First-principles data

Within ωB97X-D3(BJ), an intermediate species formed as SiH₂INH₂ and NH₃ undergo gas-phase protonolysis to SiH₂(NH₂)₂ and HI (on the singlet surface, old H-N bond retained and new Si-N bond formed, other reacting bonds absent) is found to have a Si-I distance (bond that the reaction breaks) of 3.46 Å, a Si-I Mayer bond order (bond that the reaction breaks) of 0.15, a H-N distance (bond that the reaction breaks) of 1.07 Å, a H-N Mayer bond order (bond that the reaction breaks) of 0.79, a Si-N distance (bond that the reaction forms) of 1.87 Å and a Si-N Mayer bond order (bond that the reaction forms) of 0.78.